Calculations on a surface O atom (bonded to 3 Y, and to Mo of the adsorbate; 0.2 Å below the adsorbate-free surface's top heavy atom) beside reacted MoO2Cl2 (split into ClMoO2 (on O and Y) and Cl (on Y)) on fluorinated bixbyite Y2O3(111) slab with 3.1 bridge-site F atoms per nm² of surface (areal coverage of 0.52 per square nanometer) with r2SCAN+rVV10 (remark: other products may be lower) yield a d_min(O–Y) of 2.40 Å, a largest bonded O–Y distance of 2.78 Å and an interatomic distance of the O-Mo bond (substrate to adsorbate) of 1.82 Å.